Simulation summary

Within HSE06, the V_O–H_i pair in quartz (SiO2) in P3_221, No. 154 (charge 0, spin 1/2, about C1 symmetry, nucleus: H with 1 Si at 1.45 Å, part of the defect, 2.79 Å from the atom with the most spin) (remark: this charge is never the stable one) is found to have a ¹H principal hyperfine coupling constant (smallest in magnitude) of -0.31 MHz, a ¹H hyperfine parameter A2 (principal values ordered by magnitude) of -0.51 MHz and a ¹H HFC Azz (principal value of largest magnitude) of 4.14 MHz.
The V_Si–H_i pair in zinc-blende SiC (3C polytype, charge 0, spin 3/2, about C3v symmetry, nucleus: H with 1 C at 1.10 Å, part of the defect, 2.54 Å from the atom with the most spin) was studied in HSE06 (remark: a state with opposed spins is lower; not HSE06's ground state), where its ¹H principal hyperfine coupling constant (smallest in magnitude) equals 1.29 MHz, its ¹H hyperfine parameter A2 (principal values ordered by magnitude) equals 1.29 MHz and its ¹H HFC Azz (principal value of largest magnitude) equals 9.54 MHz.